Computed values

Crystal, Symmetry, Case, Functional, Remark, Result, expt.
Nb6WPt, I4/mmm, "(100) surface, 11.4 Å film", WC, doubtful: it includes the strain energy of another functional's geometry, surface energy per unit area 2.52 J/m^2, -
lanthanum diantimonide (LaSb2), "P4/nmm, no. 129", -, HSE06, -, electronic density of states near the Fermi level (within about 0.2 eV) 0.674 states/eV per atom, -
Co2MnSn, "Fm-3m, no. 225", -, r2SCAN-L, -, electronic density of states near the Fermi level (within about 0.4 eV) 0.405 states/eV per atom; spin polarisation near the Fermi level 54.19 %; largest on-site spin moment 3.253 μB, "ordered moment 4 μB (L2_1, for Mn)"
Al3La3PdSi2, "P31m, no. 157", "neutral N at an interstitial site (N(i)), supercell size: 27 atoms, reference: pure elements", HSE06, doubtful: it includes the strain energy of another functional's geometry, E_f -1.42 eV, -
CaGa2Pt2, "I4/mmm, no. 139", -, PBEsol, -, elastic modulus C33 169.8 GPa; elastic modulus C44 28.86 GPa; Poisson's ratio (Voigt–Reuss–Hill average) 0.411; aggregate compressional wave velocity VP 3.690 km/s; aggregate shear-wave velocity VS 1.435 km/s; ΘD (elastic) 182.5 K, -
AlN6Sc5, "Cmmm, no. 65", -, r2SCAN, -, volume per atom 11.0 A^3/atom, -
Al2Cu2STe3, "C2, no. 5", "Sb-for-S substitution (SbS), 1 in every 4 substituted", HSE06, -, computed largest gap near EF 1.431 eV; computed occupied-unoccupied gap 0.000 eV, -
AgAl8, I4/mmm, "(101) surface, 10.9 Å film", r2SCAN+SOC, -, surface energy per unit area 1.08 J/m^2, -
AuCIrY2, "P4/mmm, no. 123", -, HISS, -, bulk modulus B 134 GPa, -
Ni2Mo3O8, P63mc, "Li substituting for Ni (6-fold site), 1 in 4", PBEsol+DMFT, -, long-time d-shell moment in the paramagnet (maximum over sites) 1.864 μB; max. instantaneous d moment 1.929 μB, -
Sr4Pt2Cd6Al5Ga3, Fmm2, -, r2SCAN, -, average distance from Al to its 4 nearest neighbors 2.668 Å, -
Rb2Cu2TiTe4, C222, "Mn substituting for Cu (site 2 of 2), 1 in 8", PBEsol, -, M_tot per cell 4 μB; largest on-site spin moment 3.656 μB, -
GeMg2SiSr2, "P4mm, no. 99", "neutral N at an interstitial site (N(i)), 24-atom supercell", HSE06, -, electronic density of states near the Fermi level (within about 0.4 eV) 0.211 states/eV per atom, -
chalcopyrite ZnSnP2, I-42d, -, B3LYP, -, computed largest gap near EF 1.902 eV; computed occupied-unoccupied gap 1.902 eV, "band gap 1.66 eV (298 K, direct)"
Ag3BiCsRb2Sb, "R3m, no. 160", -, r2SCAN, -, effective mass of electrons 0.32 m0, -
InPd5Se, "P4/mmm, no. 123", "S-for-Se substitution (SSe), 1 in every 4 substituted", LDA, -, electronic density of states near the Fermi level (within about 0.4 eV) 0.432 states/eV per atom, -
pyrite-type tin dioxide, -, "P-for-O substitution (PO), 1 in every 16 substituted", HSE06, doubtful: it includes the strain energy of another functional's geometry, ΔE_sub 6.08 eV, -
TaVMn, Imma, -, r2SCAN+rVV10, "doubtful: the cells may be in different spin or electronic states, so their differences needn't come from the stated change", electronic density of states near the Fermi level (within about 0.4 eV) 0.909 states/eV per atom, -
Pt4Au, -, "(101) film, about 10 Å thick ({531} on the underlying cubic axes)", PBEsol, -, a 4.844 Å; lattice constant b 4.844 Å; average nearest-neighbour interatomic distance 2.661 Å; vertical height h between the lowest and highest atoms 8.816 Å, -
ScZr9In2, P4/mmm, "neutral Sc-on-In antisite, 24-atom cell", HISS, -, electronic density of states near the Fermi level (within about 0.4 eV) 0.839 states/eV per atom, -
In2SiO5, P-1, "neutral Si vacancy (site 1 of 2), 32-atom cell", LMBJ, -, M_tot per cell 4 μB; largest on-site spin moment 0.798 μB, -
NaHF2, R-3m, -, AM05, -, computed largest gap near EF 7.246 eV; computed occupied-unoccupied gap 7.246 eV, -
PdV2, "P4/nmm, no. 129", -, r2SCAN+D3(BJ), doubtful: it includes the strain energy of another functional's geometry, E_f -0.19 eV/atom, -
NbMoNi2Al4, P-4m2, "neutral Al-on-Ni antisite, 32-atom cell", r2SCAN, -, average outward movement of the atoms coordinating the defect site 0.047 Å; maximum host-atom displacement Δr_max 0.091 Å, -
GaIrTiZn, "F-43m, no. 216", -, r2SCAN, -, a 6.123 Å; calculated density 10.86 g/cm³; average nearest-neighbour interatomic distance 2.651 Å; shortest nearest-neighbor distance 2.651 Å, -
molybdenum phosphide (MoP), "P3m1, no. 156", "Zr-for-Mo substitution (ZrMo), 1 in every 18 substituted", r2SCAN, -, ΔE_sub -0.81 eV, -
BaCa2Mg, -, "(110) film, slab thickness of about 12 Å, surface indexed in the ordered cell", HSE06, -, electronic density of states near the Fermi level (within about 0.2 eV) 1.022 states/eV per atom, -
Ba2NaO6Ru, "Fm-3m, no. 225", "(110) slab, slab thickness = 11.6 Å", HSE06, -, net magnetization 0.10 μB per atom, -
Sr2Pd6Cu3Ag, P-6m2, -, MACE-MPA-0 (machine-learned potential), -, bulk modulus B 87 GPa, -
Pd5Se2, "P-1, no. 2", "I-for-Se substitution (ISe), 1 in every 8 substituted", r2SCAN+SOC, -, electronic density of states near the Fermi level (within about 0.4 eV) 0.601 states/eV per atom, -
AlCuTe4Zn2, "I-42m, no. 121", "Sn-for-Al substitution (SnAl), 1 in every 5 substituted", SOGGA, doubtful: it includes the strain energy of another functional's geometry, ΔE_sub 1.25 eV, -
Co3Cu3Ni2, "P2/m, no. 10", -, EAM (force field), -, volume per atom 11.3 A^3/atom, -